When the reaction MoO2(acac)2 → C10H13MoO6* + H* (by C-H scission; MoO2(acac)2 = bis(acetylacetonato)dioxomolybdenum) on bare Ru(0001) (1.57 nm² cell) is calculated with RPBE//r2SCAN+rVV10 (remark: not checked against measurements; a structure isn't fully relaxed), the annealed-surface reaction energy, separated reactants to adsorbed products is -0.61 eV.
When the reaction MoCl5 → MoCl4* + Cl* (opening one of the surface's Si-O bonds) on α-cristobalite SiO2(101) with 4.9 OCH3 per nm² (1.63 nm² cell) is calculated with HSE06-D3(BJ)//r2SCAN+rVV10 (remark: not checked against measurements), the ΔE<sub>rxn</sub> (separated reactants → adsorbed products) is 0.94 eV.
We ran transition-state theory on r2SCAN+rVV10 on the reaction O-H* + HfCp(NMe2)3 → O-Hf(C5H5)(NMe2)2* + HNMe2 (HfCp(NMe2)3 = (cyclopentadienyl)tris(dimethylamido)hafnium) at a full inhibitor layer of benzotriazole (bound by benzotriazole + OH* → C6H4N3* + H2O; 4.2 per nm²) on amorphous HfO<sub>2</sub> surface bearing 6.7 OH groups per nm² (1.19 nm² surface unit cell, gas-phase pressure of 10 Pa) (remark: not checked against measurements; a surface atom is drawn up, over an unknown barrier; from a constrained structure, not a true saddle; one patch of a glass that a learned potential made; the final products' energy is unknown; with estimated vibrations) and found that its log10(net TOF / s⁻¹) at 150 °C, without competing reactions is -49.9, its log10(net TOF / s⁻¹) at 250 °C, without competing reactions is -41.8 and its log10(net TOF / s⁻¹) at 350 °C, without competing reactions is -36.2.
We ran rev-vdW-DF2//r2SCAN+rVV10 on the reaction C8H18O3P* + H2O → OctPO3H2 + OH* at a full inhibitor layer of octylphosphonic acid (bound by OctPO3H2 → PC8H18O3* + ½ H2; 5.4 per nm²) on pristine Cu(111) (surface cell area 1.48 nm²) (remark: r2SCAN+rVV10 missed its lab check on layers' densities and losses; other bonds change too) and found that its ΔE<sub>rxn</sub> (separated reactants → adsorbed products) is 0.54 eV, its overall reaction energy, separated reactants to separated products is 1.34 eV and its product desorption energy is 0.81 eV.
We ran RPBE//r2SCAN+rVV10 on the reaction C4H9S* → C4H9* + S* at a full inhibitor layer of butanethiol (bound by BuSH → C4H9S* + ½ H2; 6.5 per nm²) on clean NiAl(110) (surface cell area 0.92 nm²) (remark: r2SCAN+rVV10 missed its lab check on layers' densities and losses) and found that its energy barrier to reaction is 1.14 eV.
When the reaction RuCpEt(CO)2 → Ru(C5H5)Et(CO)* + CO* (RuCpEt(CO)2 = dicarbonyl(cyclopentadienyl)(ethyl)ruthenium) on pristine Co(0001) (surface cell area 0.84 nm²) is calculated with r2SCAN+rVV10, the QTAIM charge of the reacting Co atom at the transition state is 0.03 e, the QTAIM charge of the reacting Ru atom at the transition state is 0.65 e and the QTAIM charge of the reacting C atom at the transition state is 0.64 e.
We ran transition-state theory on rev-vdW-DF2//r2SCAN+rVV10 on the reaction Ru(tmm)(CO)3 → Ru(tmm)(CO)2* + CO* (Ru(tmm)(CO)3 = tricarbonyl(trimethylenemethane)ruthenium) at a full inhibitor layer of aniline (bound by aniline → C6H6N* + H*; 3.6 per nm²) on CoSi<sub>2</sub>(111) (bare, Si-Co-Si termination) (1.10 nm² surface unit cell, gas-phase pressure of 10 Pa) (remark: not checked against measurements; a structure isn't fully relaxed; an upper limit; from a constrained structure, not a true saddle; the true top may be higher; with estimated vibrations) and found that its Arrhenius activation energy of the reaction from the adsorbed state at 250 °C is 2.25 eV, its decadic logarithm of the rate coefficient in s⁻¹ for reaction out of the adsorbed state at 250 °C is -11.0 and its decadic logarithm of the reaction probability per incident molecule at 250 °C is -24.7.
When the reaction [C8H17O3P]H* + Ru(EtCp)2 → [C8H17O3P]Ru(EtCp)* + EtCpH (Ru(EtCp)2 = bis(ethylcyclopentadienyl)ruthenium) at a full inhibitor layer of octylphosphonic acid (bound by OctPO3H2 + NH2* → PC8H18O3* + NH3; 4.3 per nm²), less one molecule per cell, on a-Si<sub>3</sub>N<sub>4</sub> with an areal density of 4.3 per nm² for NH<sub>2</sub> and 4.3 per nm² for NH (1.16 nm² surface unit cell, gas-phase pressure of 10 Pa) is calculated with transition-state theory on rev-vdW-DF2//r2SCAN+rVV10 (remark: not checked against measurements; from a constrained structure, not a true saddle; its edge-sharing tetrahedra may be unusually reactive; one patch of a glass that a learned potential made; the reference layer relaxed to a lower form; the slab has a lower form; with estimated vibrations), the Arrhenius activation energy of the reaction from the adsorbed state at 250 °C is 1.80 eV, the decadic logarithm of the rate coefficient in s⁻¹ for reaction out of the adsorbed state at 250 °C is -4.4, the decadic logarithm of the reverse reaction rate constant, k in s⁻¹, at 250 °C is 11.2 and the log10(forward TOF / s⁻¹) at 250 °C, without the back reaction is -14.3.
We ran transition-state theory on r2SCAN+rVV10 on the reaction [C8H17O3P]H* + MoO2Cl2 → [C8H17O3P]MoOCl2(OH)* at a full inhibitor layer of octylphosphonic acid (bound by OctPO3H2 → PC8H18O3* + ½ H2; 5.0 per nm²), less one molecule per cell, on clean TiN(100) (1.78 nm² surface unit cell, gas-phase pressure of 10 Pa) (remark: not checked against measurements; a higher saddle may lie on the way; from a constrained structure, not a true saddle; its electronic state is in doubt; the top may be a constrained point on the way into the layer; with estimated vibrations) and found that its Arrhenius activation energy of the reaction from the adsorbed state at 400 °C is 0.57 eV, its log10 of the prefactor of the reaction from the adsorbed state in s⁻¹ at 400 °C is 12.0, its decadic logarithm of the rate coefficient in s⁻¹ for reaction out of the adsorbed state at 400 °C is 7.7, its decadic logarithm of the reverse reaction rate constant, k in s⁻¹, at 400 °C is 0.9 and its log10(forward TOF / s⁻¹) at 400 °C, without the back reaction is 0.6.
We ran transition-state theory on r2SCAN+rVV10 on HfCl4 adsorbed on a full inhibitor layer of imidazole (bound by imidazole → C3H3N2* + ½ H2; 6.1 per nm²), less one molecule per cell, on pristine W(110) (1.48 nm² surface unit cell, gas-phase pressure of 10 Pa) (remark: not checked against measurements; the inhibitors move aside, over an unknown barrier; with estimated vibrations) and found that its log10 of the equilibrium fractional coverage by the intact molecule at 250 °C, ignoring reactions is -0.8.
When the reaction C6H11* + H2 → C6H12 + H* at a full inhibitor layer of 3-hexyne (bound by hexyne + H* → C6H11*; 2.7 per nm²) on amorphous WO3 with 4.1 OH per nm² (a model of tungsten's native oxide) (1.46 nm² cell) is calculated with r2SCAN+rVV10 (remark: this method missed its lab check on layers' densities and losses; one patch of a glass that a learned potential made), the ΔE<sub>rxn</sub> (separated reactants → adsorbed products) is -0.40 eV, the overall reaction energy, separated reactants to separated products is -0.28 eV and the product desorption energy is 0.11 eV.
We ran r2SCAN+rVV10 on the reaction Ru(tmm)(CO)3 → RuC6H6O2* + CO* (Ru(tmm)(CO)3 = tricarbonyl(trimethylenemethane)ruthenium) on Mo(110) with a (2×1) array of threefold-coordinated O adatoms at a coverage of 0.5 ML (surface cell area 1.12 nm²) (remark: not checked against measurements) and found that its ΔE<sub>rxn</sub> (separated reactants → adsorbed products) is -1.22 eV.
When the reaction Si-H* + MoCl5 → Si-Cl* + MoHCl4 on (2×1)-reconstructed Si(100) with each dimer capped by one OH and one H (OH groups all on the same side of the row) (1.18 nm² surface unit cell, gas-phase pressure of 10 Pa) is calculated with transition-state theory on optB88-vdW//r2SCAN+rVV10 (remark: r2SCAN+rVV10 missed its lab check on sticking probabilities; a lower path may exist; a lower, reacted state exists; includes a surface proton's move; with estimated vibrations), the decadic logarithm of the rate coefficient in s⁻¹ for reaction out of the adsorbed state at 250 °C is 2.4.
When the reaction Ru(tmm)(CO)3 → RuC7H6O3* (in which its C bonds to the surface's O; Ru(tmm)(CO)3 = tricarbonyl(trimethylenemethane)ruthenium) on bare noncrystalline Al<sub>2</sub>O<sub>3</sub> (surface cell area 1.11 nm²) is calculated with HSE06-D3(BJ)//r2SCAN+rVV10 (remark: r2SCAN+rVV10 missed its lab check on barriers; one patch of a glass that a learned potential made), the ΔE‡ relative to the separated reactants is -0.79 eV.
When (ethylcyclopentadienyl)(pyrrolyl)ruthenium adsorbed on pristine Pt(111) (surface cell area 1.07 nm²) is calculated with r2SCAN+rVV10 (remark: a lower, reacted state exists; its electronic state is in doubt), the shortest adsorbate–surface N–Pt distance (N of the adsorbate, Pt of the surface) is 2.04 Å and the net Bader charge of the adsorbed molecule is 0.24 e.
We ran optB88-vdW//r2SCAN+rVV10 on the reaction O-H* + Ru(tmm)(CO)3 → O-Ru(CO)3(tmm·H)* (Ru(tmm)(CO)3 = tricarbonyl(trimethylenemethane)ruthenium) on hydroxylated rutile-type SnO<sub>2</sub>(110) with 4.7 μ1-OH and 4.7 μ2-OH per nm² (surface cell area 1.29 nm²) (remark: r2SCAN+rVV10 missed its lab check on barriers; a lower path may exist; other bonds change too; sensitive to the slab's thickness) and found that its activation barrier relative to the adsorbed state is 1.16 eV and its ΔE‡ relative to the separated reactants is 0.52 eV.